Relaxed structures from a DFT study of As on Si's site near the interface of pseudomorphic Si0.75Ge0.25 on Si(001)

They can include metastable forms and reference structures, such as a clean host or a free molecule. Learned potentials proposed many of the starting structures, and made any amorphous part.

A periodic cell (AsGe30Si209, charge +1), relaxed in HSE06:
240
Lattice="12.174 0 0 0 12.174 0 0 0 32.9198" pbc="T T T"
Si 7.915 0.599 0.683
Si 11.564 1.855 0.689
Si 3.037 3.031 0.707
Si 6.679 4.288 0.685
Ge 10.343 5.475 0.712
Si 1.83 6.684 0.705
Si 5.469 7.927 0.703
Ge 9.12 9.136 0.711
Ge 0.63 10.307 0.687
Si 4.27 11.565 0.712
Si 6.107 6.111 2.05
Ge 0.013 0.026 2.083
Si 3.659 1.215 2.076
Ge 7.31 2.444 2.079
Si 10.969 3.632 2.103
Si 2.405 4.849 2.056
Si 9.752 7.31 2.117
Si 1.231 8.478 2.105
Si 4.857 9.739 2.084
Si 8.47 10.98 2.084
Ge 4.249 5.497 3.432
Si 7.912 6.711 3.432
Si 1.865 0.611 3.464
Si 5.469 1.796 3.457
Si 9.164 3.028 3.474
Si 0.603 4.276 3.456
Si 11.582 7.894 3.474
Si 3.04 9.136 3.462
Si 6.669 10.354 3.458
Ge 10.305 11.57 3.494
Si 6.089 0.004 4.836
Ge 8.534 4.879 4.849
Si 3.61 7.319 4.836
Si 7.296 8.517 4.784
Si 10.975 9.709 4.825
Si 2.468 10.975 4.82
Si 9.719 1.245 4.894
Ge 1.208 2.435 4.867
Ge 4.869 3.626 4.872
Si 0.005 6.077 4.853
Si 7.886 0.641 6.221
Si 10.384 5.464 6.249
Si 1.822 6.682 6.22
Ge 5.48 7.883 6.199
Ge 9.136 9.077 6.199
Ge 0.621 10.371 6.22
Si 4.262 11.618 6.196
Si 11.533 1.827 6.271
Si 3.03 3.049 6.281
Si 6.708 4.251 6.259
Si 0 0.031 7.643
Si 3.656 1.226 7.616
Si 7.305 2.44 7.617
Si 10.957 3.652 7.639
Si 2.427 4.878 7.618
Si 6.081 6.051 7.619
Si 9.723 7.245 7.617
Si 1.207 8.498 7.577
Ge 4.884 9.787 7.593
Ge 8.541 10.975 7.61
Si 1.836 0.632 8.988
Si 5.478 1.852 8.974
Si 9.124 3.029 8.996
Si 0.615 4.267 8.997
Si 4.261 5.443 8.979
Si 7.903 6.645 8.969
Ge 11.556 7.917 9.001
Ge 3.004 9.15 8.992
Si 6.711 10.355 8.998
Si 10.377 11.575 9.022
Ge 6.121 0.028 10.374
Si 9.733 1.212 10.365
Si 1.251 2.456 10.356
Si 4.867 3.645 10.37
Si 8.487 4.846 10.351
Si 0.024 6.072 10.381
Ge 3.658 7.268 10.394
Ge 7.321 8.5 10.373
Si 10.951 9.763 10.41
Si 2.373 10.988 10.371
Ge 11.593 1.792 11.744
Si 6.687 4.239 11.745
Ge 10.319 5.51 11.735
Si 7.956 0.627 11.786
Si 3.057 3.041 11.751
Si 1.809 6.691 11.785
Si 5.487 7.888 11.786
Si 9.136 9.165 11.78
Si 0.604 10.345 11.766
Ge 4.221 11.58 11.754
Si 3.606 1.233 13.15
Si 7.336 2.453 13.128
Si 2.398 4.848 13.117
Si 6.143 6.08 13.124
Si 9.692 7.34 13.136
Si 1.226 8.528 13.125
Ge 10.96 3.658 13.17
Ge 4.883 9.722 13.186
Si 8.532 10.974 13.155
Si 0.009 12.131 13.165
Si 1.827 0.562 14.52
Ge 5.483 1.821 14.511
Si 9.101 3.073 14.544
Si 0.639 4.25 14.546
As 4.263 5.478 14.531
Si 7.914 6.709 14.548
Ge 11.544 7.949 14.516
Si 3.013 9.113 14.538
Si 10.353 11.556 14.521
Si 6.735 10.367 14.553
Ge 9.719 1.219 15.916
Ge 1.227 2.401 15.925
Si 8.521 4.887 15.912
Ge 0.01 6.077 15.934
Si 3.642 7.342 15.948
Si 7.317 8.537 15.909
Si 10.943 9.775 15.931
Si 2.43 10.937 15.913
Si 6.085 12.154 15.935
Si 4.89 3.632 15.961
Si 7.881 0.596 17.311
Si 11.553 1.826 17.326
Si 3.059 3.053 17.314
Si 6.712 4.288 17.293
Si 10.324 5.466 17.308
Si 1.849 6.69 17.323
Si 5.502 7.92 17.279
Si 9.132 9.133 17.288
Si 0.604 10.357 17.282
Si 4.251 11.554 17.276
Si 4.863 9.739 18.646
Si 3.666 1.21 18.651
Si 7.295 2.438 18.651
Si 10.947 3.652 18.67
Si 2.445 4.868 18.68
Si 6.088 6.099 18.659
Si 9.739 7.309 18.652
Si 1.224 8.537 18.651
Si 8.514 10.949 18.66
Si -0.001 12.17 18.662
Si 1.829 0.614 20.01
Si 5.479 1.827 20.019
Si 9.12 3.042 20.02
Si 0.604 4.263 20.021
Si 4.27 5.483 20.028
Si 7.916 6.703 20.017
Si 11.57 7.912 20.008
Si 3.045 9.136 20.016
Si 6.69 10.341 20.015
Si 10.344 11.56 20.016
Si 9.734 1.213 21.374
Si 1.217 2.436 21.375
Si 4.871 3.652 21.381
Si 8.518 4.872 21.375
Si 0.001 6.092 21.376
Si 3.652 7.31 21.379
Si 7.301 8.522 21.38
Si 10.957 9.736 21.372
Si 2.439 10.963 21.374
Si 6.088 12.171 21.374
Si 7.913 0.604 22.735
Si 11.562 1.826 22.731
Si 3.041 3.047 22.735
Si 6.697 4.261 22.739
Si 10.347 5.479 22.732
Si 1.826 6.7 22.736
Si 5.477 7.914 22.739
Si 9.131 9.129 22.735
Si 0.609 10.351 22.73
Si 4.262 11.569 22.735
Si 12.172 0.002 24.092
Si 3.651 1.22 24.093
Si 7.305 2.432 24.094
Si 10.956 3.653 24.092
Si 2.433 4.872 24.094
Si 6.086 6.087 24.096
Si 9.738 7.303 24.094
Si 1.216 8.527 24.093
Si 4.87 9.742 24.095
Si 8.523 10.955 24.096
Si 1.824 0.612 25.451
Si 5.478 1.826 25.452
Si 9.13 3.041 25.452
Si 0.607 4.263 25.452
Si 4.259 5.478 25.453
Si 7.914 6.694 25.453
Si 11.564 7.915 25.452
Si 3.043 9.134 25.451
Si 6.696 10.347 25.454
Si 10.348 11.567 25.455
Si 6.085 0 26.812
Si 9.74 1.219 26.816
Si 1.217 2.438 26.812
Si 4.869 3.651 26.81
Si 8.519 4.865 26.812
Si 12.172 6.089 26.813
Si 3.651 7.306 26.808
Si 7.306 8.52 26.811
Si 10.957 9.74 26.813
Si 2.434 10.961 26.81
Si 7.909 0.609 28.171
Si 11.567 1.83 28.174
Si 3.045 3.046 28.17
Si 6.692 4.257 28.172
Si 10.344 5.475 28.17
Si 1.827 6.699 28.169
Si 5.478 7.91 28.165
Si 9.13 9.133 28.172
Si 0.611 10.35 28.169
Si 4.258 11.567 28.172
Si 0.005 0.002 29.528
Si 3.652 1.222 29.533
Si 7.298 2.431 29.533
Si 10.956 3.654 29.538
Si 2.437 4.874 29.527
Si 6.078 6.084 29.527
Si 9.733 7.301 29.525
Si 1.221 8.525 29.529
Si 4.872 9.735 29.522
Si 8.52 10.96 29.532
Si 1.828 0.61 30.892
Si 5.473 1.827 30.901
Si 9.124 3.039 30.891
Si 0.616 4.265 30.89
Si 4.255 5.48 30.897
Si 7.902 6.697 30.881
Si 11.563 7.908 30.875
Si 3.054 9.125 30.887
Si 6.69 10.35 30.886
Si 10.351 11.574 30.884
Si 8.494 4.867 32.234
Si 0.02 6.098 32.242
Si 7.274 8.515 32.239
Si 10.953 9.735 32.216
Si 2.475 10.96 32.237
Si 9.743 1.219 32.257
Si 1.22 2.438 32.252
Si 4.856 3.654 32.261
Si 3.649 7.304 32.264
Si 6.086 12.171 32.256

A periodic cell (AsGe30Si209, charge -1), relaxed in HSE06:
240
Lattice="12.174 0 0 0 12.174 0 0 0 32.9198" pbc="T T T"
Si 7.914 0.598 0.679
Si 11.563 1.855 0.685
Si 3.037 3.031 0.704
Si 6.678 4.288 0.681
Ge 10.342 5.474 0.708
Si 1.829 6.683 0.702
Si 5.468 7.927 0.7
Ge 9.119 9.135 0.707
Ge 0.629 10.306 0.684
Si 4.27 11.565 0.709
Si 6.105 6.109 2.046
Ge 0.011 0.025 2.08
Si 3.658 1.214 2.072
Ge 7.309 2.443 2.074
Si 10.968 3.631 2.1
Si 2.404 4.848 2.052
Si 9.75 7.309 2.116
Si 1.229 8.476 2.103
Si 4.854 9.737 2.081
Si 8.468 10.979 2.082
Ge 4.247 5.496 3.429
Si 7.909 6.71 3.429
Si 1.865 0.61 3.459
Si 5.468 1.795 3.453
Si 9.163 3.028 3.47
Si 0.602 4.275 3.452
Si 11.58 7.892 3.471
Si 3.038 9.135 3.46
Si 6.668 10.352 3.454
Ge 10.303 11.569 3.491
Si 6.086 0.002 4.832
Ge 8.53 4.877 4.846
Si 0.001 6.074 4.85
Si 3.606 7.317 4.833
Si 7.293 8.514 4.78
Si 10.972 9.707 4.821
Si 2.465 10.974 4.816
Si 9.718 1.243 4.889
Ge 1.207 2.433 4.862
Ge 4.866 3.623 4.869
Si 7.885 0.639 6.216
Si 10.38 5.462 6.247
Si 1.819 6.68 6.217
Ge 5.477 7.88 6.197
Ge 9.133 9.075 6.196
Ge 0.619 10.369 6.216
Si 4.259 11.617 6.193
Si 11.532 1.824 6.266
Si 3.028 3.047 6.279
Si 6.705 4.249 6.258
Si 12.17 0.028 7.64
Si 3.654 1.223 7.612
Si 7.302 2.436 7.613
Si 10.955 3.647 7.632
Si 2.423 4.875 7.615
Si 6.075 6.047 7.618
Si 9.716 7.242 7.615
Si 1.202 8.494 7.572
Ge 4.878 9.785 7.59
Ge 8.537 10.973 7.608
Si 1.834 0.63 8.983
Si 5.476 1.85 8.969
Si 9.124 3.026 8.988
Si 0.611 4.263 8.992
Si 4.256 5.439 8.978
Si 7.897 6.642 8.968
Ge 11.55 7.913 8.998
Ge 2.997 9.147 8.989
Si 6.706 10.352 8.995
Si 10.373 11.573 9.019
Si 8.483 4.84 10.345
Ge 6.115 0.026 10.373
Si 9.729 1.21 10.36
Si 1.248 2.454 10.353
Si 4.863 3.64 10.369
Si 0.017 6.067 10.377
Ge 3.65 7.265 10.396
Ge 7.311 8.496 10.373
Si 10.943 9.759 10.407
Si 2.366 10.985 10.369
Ge 11.589 1.791 11.741
Si 6.687 4.234 11.739
Ge 10.312 5.507 11.732
Si 7.952 0.624 11.782
Si 3.05 3.042 11.751
Si 1.798 6.687 11.78
Si 5.481 7.881 11.787
Si 9.128 9.161 11.778
Si 0.598 10.341 11.763
Ge 4.213 11.576 11.755
Si 3.598 1.232 13.145
Si 7.329 2.449 13.123
Si 2.388 4.847 13.109
Si 6.143 6.067 13.112
Si 9.68 7.335 13.135
Si 1.221 8.524 13.119
Ge 10.954 3.655 13.17
Ge 4.875 9.714 13.184
Si 8.524 10.97 13.152
Si 0.002 12.127 13.161
Si 1.82 0.558 14.515
Ge 5.475 1.822 14.507
Si 9.09 3.074 14.541
Si 0.638 4.249 14.54
As 4.256 5.479 14.525
Si 7.902 6.704 14.542
Ge 11.538 7.944 14.512
Si 3.004 9.106 14.537
Si 10.346 11.553 14.518
Si 6.729 10.363 14.55
Ge 9.71 1.218 15.912
Ge 1.22 2.399 15.922
Si 8.511 4.887 15.911
Ge 0.005 6.071 15.934
Si 7.307 8.53 15.906
Si 10.934 9.771 15.927
Si 2.424 10.932 15.908
Si 6.077 12.153 15.93
Si 4.886 3.633 15.962
Si 3.624 7.34 15.956
Si 7.872 0.595 17.308
Si 11.546 1.825 17.322
Si 3.054 3.054 17.31
Si 6.706 4.286 17.291
Si 10.316 5.465 17.306
Si 1.838 6.692 17.327
Si 5.49 7.917 17.275
Si 9.122 9.13 17.284
Si 0.597 10.355 17.279
Si 4.243 11.553 17.272
Si 3.658 1.209 18.644
Si 7.29 2.438 18.648
Si 9.73 7.307 18.649
Si 4.856 9.735 18.639
Si 10.941 3.652 18.667
Si 2.436 4.866 18.674
Si 6.082 6.097 18.652
Si 1.213 8.535 18.651
Si 8.506 10.947 18.656
Si 12.166 12.168 18.659
Si 1.823 0.614 20.008
Si 5.473 1.826 20.013
Si 9.116 3.04 20.019
Si 0.598 4.263 20.02
Si 4.263 5.483 20.021
Si 7.909 6.701 20.015
Si 11.559 7.914 20.009
Si 3.038 9.135 20.011
Si 6.684 10.339 20.012
Si 10.337 11.559 20.013
Si 9.731 1.212 21.372
Si 1.211 2.435 21.373
Si 4.866 3.652 21.376
Si 8.513 4.871 21.372
Si 12.168 6.091 21.374
Si 3.646 7.309 21.375
Si 7.295 8.521 21.378
Si 10.948 9.736 21.372
Si 2.433 10.962 21.37
Si 6.083 12.172 21.37
Si 7.907 0.604 22.731
Si 11.559 1.825 22.729
Si 3.037 3.047 22.732
Si 6.692 4.26 22.734
Si 10.341 5.479 22.729
Si 1.821 6.7 22.732
Si 5.472 7.914 22.736
Si 9.124 9.13 22.734
Si 0.604 10.35 22.726
Si 4.257 11.569 22.731
Si 12.169 0 24.089
Si 3.648 1.22 24.089
Si 7.301 2.432 24.09
Si 10.952 3.653 24.089
Si 2.429 4.872 24.09
Si 6.082 6.086 24.092
Si 9.734 7.303 24.091
Si 1.212 8.526 24.09
Si 4.865 9.742 24.09
Si 8.517 10.956 24.094
Si 1.822 0.612 25.448
Si 5.475 1.826 25.449
Si 9.127 3.042 25.45
Si 0.604 4.263 25.45
Si 4.256 5.478 25.449
Si 11.561 7.915 25.45
Si 3.039 9.134 25.448
Si 7.91 6.694 25.451
Si 6.691 10.348 25.452
Si 10.345 11.567 25.452
Si 6.081 0 26.809
Si 9.737 1.218 26.812
Si 1.215 2.438 26.809
Si 4.866 3.651 26.807
Si 8.516 4.865 26.808
Si 12.169 6.088 26.809
Si 3.648 7.306 26.804
Si 7.303 8.521 26.808
Si 10.954 9.74 26.809
Si 2.432 10.96 26.807
Si 7.908 0.609 28.167
Si 11.565 1.83 28.17
Si 3.043 3.046 28.167
Si 6.69 4.258 28.168
Si 10.343 5.474 28.166
Si 1.825 6.699 28.165
Si 5.476 7.91 28.162
Si 9.128 9.133 28.168
Si 0.608 10.35 28.165
Si 4.256 11.568 28.17
Si 0.003 0.003 29.525
Si 3.65 1.222 29.53
Si 7.296 2.431 29.53
Si 10.954 3.654 29.535
Si 2.435 4.874 29.524
Si 6.076 6.084 29.524
Si 9.731 7.301 29.522
Si 1.219 8.526 29.525
Si 4.87 9.735 29.519
Si 8.519 10.96 29.529
Si 1.827 0.61 30.89
Si 5.473 1.827 30.897
Si 9.123 3.04 30.888
Si 0.615 4.265 30.887
Si 4.254 5.48 30.894
Si 7.9 6.697 30.878
Si 11.562 7.908 30.872
Si 3.052 9.125 30.884
Si 6.689 10.35 30.883
Si 10.35 11.574 30.881
Si 1.219 2.438 32.248
Si 8.492 4.866 32.23
Si 0.019 6.097 32.238
Si 7.272 8.515 32.235
Si 10.952 9.734 32.212
Si 2.474 10.96 32.234
Si 9.741 1.218 32.252
Si 4.854 3.653 32.258
Si 3.648 7.304 32.261
Si 6.085 12.17 32.252

A periodic cell (AsGe60Si419, charge +1), relaxed in HSE06:
480
Lattice="12.174 12.174 0 -12.174 12.174 0 0 0 32.9198" pbc="T T T"
Si -0.611 1.855 0.69
Ge -1.831 5.474 0.712
Si 1.829 6.684 0.706
Si -6.705 7.927 0.704
Si 5.469 7.927 0.703
Ge -3.054 9.135 0.711
Ge 9.12 9.136 0.711
Ge 0.63 10.308 0.688
Si -7.904 11.565 0.713
Si 4.27 11.566 0.713
Si -4.26 12.773 0.684
Si 7.914 12.774 0.684
Si -0.61 14.029 0.69
Si -9.137 15.205 0.708
Si 3.037 15.205 0.708
Si -5.495 16.462 0.686
Si 6.679 16.462 0.686
Ge -1.83 17.649 0.712
Si 1.83 18.858 0.706
Ge 0.63 22.481 0.688
Ge 0.013 0.025 2.085
Si -1.205 3.632 2.104
Si 2.405 4.849 2.057
Si -6.068 6.11 2.051
Si 6.107 6.111 2.05
Si -2.423 7.31 2.118
Si 1.231 8.478 2.106
Si -7.317 9.739 2.085
Si 4.856 9.739 2.084
Si -3.704 10.98 2.085
Si 8.47 10.98 2.085
Ge 0.013 12.2 2.085
Si -8.515 13.389 2.077
Si 3.659 13.39 2.078
Ge -4.864 14.618 2.079
Ge 7.31 14.618 2.08
Si -1.204 15.807 2.103
Si 2.405 17.023 2.058
Si -2.422 19.484 2.118
Si 1.231 20.652 2.106
Ge 4.248 5.497 3.434
Si -4.263 6.711 3.434
Ge 4.248 17.671 3.435
Si -4.263 18.885 3.433
Si -3.01 3.029 3.476
Si 0.603 4.276 3.457
Si -0.592 7.894 3.474
Si -9.134 9.136 3.464
Si 3.04 9.137 3.463
Si -5.505 10.353 3.459
Si 6.669 10.354 3.459
Ge -1.869 11.569 3.495
Ge 10.305 11.569 3.496
Si -10.309 12.784 3.465
Si 1.865 12.786 3.466
Si -6.705 13.969 3.458
Si 5.469 13.971 3.459
Si -3.01 15.203 3.475
Si 0.603 16.45 3.458
Si -0.592 20.068 3.476
Si 3.61 7.32 4.837
Si -4.879 8.516 4.787
Si 7.296 8.517 4.785
Si -1.2 9.709 4.826
Si -9.706 10.975 4.821
Si 2.468 10.975 4.821
Si -6.086 12.177 4.837
Si 6.089 12.177 4.837
Si 3.61 19.493 4.839
Si -1.199 21.883 4.827
Ge 1.208 2.435 4.867
Ge -3.641 4.879 4.852
Si 0.004 6.077 4.854
Si -2.454 13.419 4.894
Si 9.719 13.419 4.895
Ge 1.209 14.61 4.869
Ge -7.305 15.8 4.874
Ge 4.869 15.8 4.876
Ge -3.64 17.054 4.851
Si 0.005 18.251 4.856
Si 1.822 6.683 6.221
Ge -6.694 7.883 6.203
Ge 5.48 7.884 6.2
Ge -3.038 9.078 6.201
Ge 0.62 10.371 6.221
Si -7.912 11.617 6.198
Si 4.261 11.619 6.198
Si -4.288 12.815 6.221
Si 7.885 12.816 6.223
Si 1.822 18.856 6.224
Ge -3.039 21.252 6.2
Ge 0.621 22.544 6.223
Si -0.641 1.826 6.272
Si 3.03 3.049 6.283
Si -1.79 5.464 6.251
Si -0.642 14.001 6.273
Si 3.029 15.224 6.286
Si -5.466 16.425 6.261
Si 6.707 16.426 6.263
Si -1.79 17.637 6.252
Si -0.001 0.03 7.645
Si -1.217 3.651 7.639
Si 2.427 4.878 7.62
Si -2.452 7.245 7.619
Si 1.207 8.498 7.578
Ge -7.293 9.786 7.597
Ge 4.884 9.788 7.595
Ge -3.634 10.976 7.611
Ge 8.541 10.975 7.613
Si 0 12.204 7.643
Si -8.519 13.399 7.618
Si 3.657 13.4 7.619
Si -4.87 14.614 7.619
Si 7.303 14.614 7.62
Si -1.216 15.826 7.641
Si 2.429 17.052 7.624
Si -6.093 18.225 7.62
Si 6.079 18.225 7.625
Si -2.451 19.42 7.617
Si 1.208 20.672 7.581
Si 0.614 4.267 8.999
Si 4.261 5.443 8.981
Si -4.271 6.647 8.974
Ge -0.619 7.918 9.003
Ge 3.003 9.151 8.995
Si -5.462 10.354 9
Si 6.71 10.357 9.002
Si -1.797 11.576 9.023
Si 10.377 11.576 9.026
Si -10.338 12.805 8.991
Si 1.834 12.807 8.989
Si -6.696 14.024 8.976
Si 5.476 14.031 8.98
Si -3.05 15.202 8.998
Si 9.125 15.204 8.997
Si 0.614 16.44 9.002
Si 4.261 17.617 8.99
Si -4.271 18.819 8.972
Ge -0.619 20.089 9.003
Ge 3.005 21.317 9
Si 1.249 2.455 10.358
Si -3.692 4.842 10.353
Si 0.022 6.072 10.384
Ge 3.658 7.269 10.396
Ge -4.86 8.501 10.377
Ge 7.322 8.501 10.375
Si -1.224 9.763 10.412
Si -9.801 10.985 10.373
Si 2.374 10.99 10.373
Ge -6.056 12.2 10.377
Ge 6.12 12.205 10.377
Si -2.44 13.386 10.368
Si 9.731 13.387 10.367
Si 1.256 14.629 10.359
Si -7.308 15.818 10.372
Si 4.867 15.819 10.383
Si -3.685 17.02 10.353
Si 0.029 18.25 10.384
Ge 3.658 19.441 10.41
Si -1.221 21.936 10.412
Ge -0.584 1.793 11.747
Ge -1.859 5.512 11.736
Ge -0.581 13.969 11.745
Si -5.487 16.412 11.746
Ge -1.852 17.681 11.736
Si 1.808 6.692 11.786
Si -6.675 7.87 11.797
Si 5.487 7.89 11.788
Si -3.039 9.163 11.78
Si 9.138 9.164 11.782
Si 0.605 10.347 11.767
Ge -7.953 11.572 11.76
Ge 4.219 11.587 11.759
Si -4.219 12.798 11.786
Si 7.954 12.806 11.79
Si -9.119 15.214 11.753
Si 3.045 15.231 11.761
Si 6.686 16.431 11.755
Si 1.809 18.845 11.796
Si 0.607 22.513 11.771
Si 2.396 4.848 13.117
Si -2.484 7.34 13.142
Si 1.228 8.53 13.126
Si -8.571 13.404 13.149
Si -4.841 14.624 13.128
Si 7.325 14.631 13.128
Si -6.029 18.253 13.124
Si -2.477 19.512 13.137
Si 1.237 20.696 13.125
Ge -1.22 3.659 13.171
Ge -7.297 9.708 13.187
Ge 4.885 9.725 13.186
Si -3.645 10.971 13.157
Si 8.532 10.975 13.155
Si 0.011 12.134 13.166
Si 3.611 13.419 13.151
Ge -1.213 15.832 13.178
Si 2.449 17.038 13.152
Si 6.094 18.235 13.161
Si 0.008 24.303 13.164
Si 0.635 4.253 14.545
As 4.263 5.478 14.531
Si -4.273 6.705 14.531
Ge -0.629 7.951 14.513
Si 3.015 9.116 14.538
Si -1.821 11.556 14.52
Si 10.353 11.556 14.523
Si -10.35 12.737 14.522
Si 1.83 12.744 14.52
Ge -6.694 13.991 14.511
Ge 5.478 14.008 14.529
Si -3.075 15.245 14.542
Si 9.092 15.251 14.544
Si 0.652 16.429 14.527
Si 4.263 17.652 14.53
Si -4.258 18.88 14.548
Ge -0.622 20.118 14.516
Si -5.444 10.359 14.553
Si 6.736 10.367 14.555
Si 3.015 21.275 14.556
Ge 1.224 2.404 15.923
Si -3.665 4.892 15.911
Ge 0.006 6.079 15.933
Si 3.641 7.343 15.947
Si -4.863 8.526 15.908
Si 7.319 8.534 15.907
Si -1.233 9.775 15.93
Si -9.744 10.936 15.906
Si 2.431 10.942 15.911
Si -6.09 12.149 15.933
Si 6.085 12.157 15.928
Ge -2.454 13.393 15.916
Ge 9.715 13.396 15.913
Ge 1.233 14.588 15.924
Si 4.872 15.857 15.926
Si -3.651 17.059 15.912
Ge 0.023 18.244 15.933
Si 3.658 19.466 15.91
Si -1.229 21.946 15.928
Si -7.284 15.805 15.96
Si -0.624 1.826 17.324
Si -1.857 5.465 17.303
Si 1.848 6.69 17.322
Si -6.692 7.918 17.268
Si 5.503 7.92 17.277
Si -3.048 9.131 17.283
Si 9.134 9.132 17.287
Si 0.604 10.359 17.28
Si -7.925 11.551 17.275
Si 4.253 11.557 17.275
Si -4.294 12.768 17.309
Si 7.878 12.771 17.311
Si -0.616 14.002 17.32
Si -9.117 15.227 17.313
Si 3.078 15.227 17.305
Si -5.461 16.461 17.291
Si 6.696 16.45 17.283
Si -1.843 17.641 17.302
Si 1.866 18.875 17.313
Si 0.606 22.53 17.282
Si -6.087 6.098 18.645
Si -2.438 7.308 18.648
Si 1.223 8.538 18.649
Si -7.307 9.734 18.642
Si 4.863 9.74 18.643
Si -8.508 13.382 18.648
Si 3.661 13.387 18.648
Si -4.879 14.611 18.649
Si 7.296 14.617 18.648
Si -2.433 19.48 18.648
Si 1.223 20.705 18.647
Si -1.229 3.654 18.667
Si 2.445 4.869 18.677
Si 6.088 6.098 18.657
Si -3.661 10.947 18.657
Si 8.514 10.95 18.656
Si -0.001 12.173 18.66
Si -1.225 15.826 18.666
Si 2.446 17.042 18.665
Si -0.002 24.344 18.659
Si 0.603 4.263 20.019
Si 4.269 5.483 20.026
Si -4.264 6.701 20.01
Si -0.607 7.912 20.004
Si -9.13 9.136 20.011
Si 3.045 9.136 20.014
Si -5.486 10.342 20.013
Si 6.69 10.341 20.012
Si -1.831 11.56 20.012
Si 10.344 11.56 20.014
Si -10.346 12.787 20.008
Si 1.83 12.787 20.009
Si -6.696 14 20.017
Si 5.479 14 20.015
Si -3.052 15.216 20.016
Si 9.119 15.214 20.018
Si 0.609 16.439 20.015
Si 4.269 17.657 20.018
Si -4.257 18.877 20.014
Si -0.604 20.087 20.006
Si 1.217 2.435 21.372
Si -3.657 4.872 21.371
Si 0 6.092 21.374
Si 3.651 7.31 21.377
Si -4.873 8.521 21.375
Si 7.301 8.522 21.377
Si -1.218 9.736 21.369
Si -9.735 10.962 21.37
Si 2.437 10.963 21.373
Si -6.085 12.171 21.373
Si 6.087 12.172 21.371
Si -2.44 13.387 21.372
Si 9.735 13.387 21.373
Si 1.217 14.61 21.37
Si -7.302 15.825 21.379
Si 4.871 15.827 21.374
Si -3.656 17.045 21.372
Si 0.002 18.264 21.372
Si 3.652 19.482 21.372
Si -1.218 21.91 21.371
Si -0.611 1.825 22.73
Si 3.041 3.047 22.733
Si -1.829 5.479 22.729
Si 1.825 6.699 22.735
Si -6.698 7.914 22.735
Si 5.477 7.914 22.737
Si -3.044 9.129 22.731
Si 9.131 9.13 22.733
Si 0.608 10.35 22.729
Si -7.913 11.569 22.733
Si 4.262 11.569 22.733
Si -4.261 12.778 22.734
Si 7.912 12.777 22.733
Si -0.611 14.001 22.728
Si 3.042 15.221 22.731
Si -5.477 16.435 22.737
Si 6.695 16.434 22.734
Si -1.826 17.653 22.729
Si 1.826 18.873 22.732
Si 0.609 22.525 22.728
Si -0.001 0.001 24.09
Si -1.219 3.653 24.089
Si 2.433 4.872 24.092
Si -6.089 6.087 24.093
Si 6.085 6.087 24.094
Si -2.436 7.303 24.091
Si 1.215 8.526 24.092
Si -7.304 9.741 24.091
Si 4.869 9.742 24.093
Si -3.651 10.954 24.094
Si 8.522 10.955 24.095
Si -0.002 12.176 24.089
Si -8.523 13.394 24.091
Si 3.651 13.395 24.09
Si -4.868 14.606 24.092
Si 7.304 14.606 24.091
Si -1.218 15.827 24.089
Si 2.433 17.046 24.09
Si -2.436 19.477 24.091
Si 1.217 20.699 24.09
Si -9.131 9.134 25.449
Si 3.042 9.134 25.45
Si -10.35 12.786 25.45
Si 1.824 12.786 25.449
Si 5.477 14 25.449
Si 0.607 16.438 25.45
Si 4.259 17.652 25.45
Si 0.606 4.263 25.451
Si 4.259 5.478 25.451
Si -4.261 6.694 25.451
Si -0.611 7.914 25.451
Si -5.479 10.347 25.451
Si 6.695 10.347 25.453
Si -1.826 11.567 25.453
Si 10.348 11.567 25.453
Si -6.696 14 25.45
Si -3.043 15.216 25.451
Si 9.13 15.215 25.45
Si -4.26 18.868 25.452
Si -0.61 20.089 25.45
Si 1.216 2.438 26.811
Si -3.655 4.865 26.81
Si -0.003 6.088 26.812
Si 3.65 7.306 26.807
Si -4.868 8.52 26.809
Si 7.306 8.52 26.81
Si -1.218 9.74 26.811
Si -9.739 10.96 26.808
Si 2.434 10.961 26.808
Si -6.089 12.173 26.81
Si 6.084 12.174 26.81
Si -2.435 13.392 26.814
Si 9.739 13.393 26.814
Si 1.217 14.612 26.81
Si -7.305 15.825 26.809
Si 4.868 15.825 26.808
Si -3.655 17.04 26.811
Si -0.002 18.262 26.811
Si 3.651 19.48 26.806
Si -1.217 21.914 26.811
Si -0.608 1.83 28.173
Si 3.045 3.045 28.17
Si -1.83 5.474 28.169
Si 1.826 6.699 28.168
Si -6.696 7.91 28.163
Si 5.478 7.91 28.164
Si -3.045 9.133 28.171
Si 9.13 9.133 28.171
Si 0.61 10.35 28.168
Si -7.916 11.567 28.171
Si 4.258 11.568 28.171
Si -4.265 12.783 28.17
Si 7.909 12.783 28.17
Si -0.607 14.004 28.173
Si 3.045 15.22 28.169
Si -5.482 16.431 28.171
Si 6.691 16.431 28.17
Si -1.829 17.649 28.169
Si 1.827 18.873 28.167
Si 0.611 22.524 28.168
Si -1.218 3.654 29.537
Si 2.436 4.874 29.527
Si 6.078 6.084 29.527
Si -2.441 7.301 29.524
Si 1.221 8.525 29.528
Si -7.302 9.735 29.521
Si 4.872 9.736 29.521
Si -3.654 10.96 29.531
Si 8.52 10.96 29.531
Si -12.169 12.176 29.527
Si 0.005 12.176 29.527
Si -8.522 13.395 29.532
Si 3.652 13.396 29.532
Si -4.876 14.605 29.532
Si 7.298 14.606 29.532
Si -1.218 15.828 29.537
Si 2.436 17.048 29.526
Si 6.078 18.258 29.526
Si -2.441 19.475 29.524
Si 1.221 20.699 29.528
Si 0.616 4.265 30.89
Si 4.255 5.48 30.897
Si -4.273 6.696 30.881
Si -0.611 7.908 30.875
Si -9.12 9.125 30.887
Si 3.054 9.126 30.887
Si -5.484 10.35 30.886
Si 6.69 10.35 30.886
Si -1.823 11.574 30.884
Si 10.351 11.574 30.884
Si -10.346 12.783 30.892
Si 1.828 12.784 30.892
Si -6.7 14.001 30.901
Si 5.473 14.002 30.901
Si -3.05 15.213 30.891
Si 9.123 15.213 30.891
Si 0.616 16.439 30.89
Si 4.255 17.654 30.897
Si -4.272 18.871 30.881
Si -0.61 20.082 30.875
Si -3.681 4.866 32.235
Si 0.019 6.098 32.242
Si -4.901 8.515 32.239
Si 7.273 8.515 32.239
Si -1.221 9.735 32.217
Si -9.699 10.96 32.237
Si 2.475 10.961 32.237
Si -3.68 17.041 32.234
Si 0.02 18.272 32.242
Si -1.221 21.909 32.217
Si 1.22 2.438 32.252
Si 3.649 7.304 32.264
Si -6.088 12.171 32.256
Si 6.085 12.171 32.256
Si -2.431 13.393 32.257
Si 9.742 13.392 32.257
Si 1.22 14.612 32.252
Si -7.318 15.828 32.261
Si 4.855 15.828 32.261
Si 3.649 19.478 32.264
